DFT results

compound & system & functional & E$_{B}$(Si 2p3/2) (adsorbate-free surface E$_{vac}$ = 0, calibrated to one experimental line) [eV] & Si 2p3/2 core-level shift with respect to the substrate line [eV] & Si 2p3/2 CLS in the initial-state approximation, relative to the substrate peak [eV] & final-state relaxation term in BE(Si 2p3/2) − BE(substrate Si 2p3/2) [eV] \\
\hline
bare Si(100), with buckled dimers (p(2×2)) & surface Si atom (bonded to 3 Si, and to C of the adsorbate; 0.4 Å below the adsorbate-free surface's top heavy atom) beside intact adsorbed EtCOOH, coverage 0.85 per nm² & r²SCAN ΔSCF on r²SCAN+rVV10 geometries & 104.12 & -0.13 & -0.20 & 0.07 \\